Compound  Space group  Case  Method  Remark  Result
hafnium(IV) oxide (HfO<sub>2</sub>)  Pca2<sub>1</sub>  Sr–N defect pair (Sr<sub>Hf</sub>–N<sub>O</sub>), in its lowest form at each charge  r²SCAN  the supercell may bias an open shell's anisotropy; not checked against measurements  P<sub>min</sub> (q = 0), lowest principal value of the elastic dipole tensor P<sub>ij</sub> (P > 0 for expansion) 17.9 eV; middle principal value of the elastic dipole tensor P<sub>ij</sub> at q = 0 (positive = expands the crystal) 21.4 eV; largest eigenvalue of the defect force-dipole tensor at charge 0 (positive when the defect expands the lattice) 27.6 eV
4H-carborundum  P6<sub>3</sub>mc  Cl–C defect pair (Cl<sub>C</sub>–C<sub>Si</sub>), in its lowest form at each charge  HSE06  not checked against measurements  algebraically smallest eigenvalue of P<sub>ij</sub>, the elastic dipole tensor, in the +2 charge state with E<sub>F</sub> at the valence-band edge (positive if the crystal expands) -8.8 eV; elastic dipole tensor, middle principal component, q = +2, E<sub>F</sub> at VBM, positive if the defect expands the lattice 0.8 eV; most positive principal value of the elastic dipole tensor for charge state +2, Fermi level pinned at the VBM (positive for an expansive defect) 16.6 eV
gallium mononitride (GaN)  -  Cd–B defect pair (Cd<sub>Ga</sub>–B<sub>Ga</sub>), in its lowest form at each charge  DD-r2SCAN  not checked against measurements  algebraically smallest eigenvalue of P<sub>ij</sub>, the elastic dipole tensor, in the -1 charge state with E<sub>F</sub> at the valence-band edge (positive if the crystal expands) -8.5 eV; elastic dipole tensor, middle principal component, q = -1, E<sub>F</sub> at VBM, positive if the defect expands the lattice -4.8 eV; most positive principal value of the elastic dipole tensor for charge state -1, Fermi level pinned at the VBM (positive for an expansive defect) -4.6 eV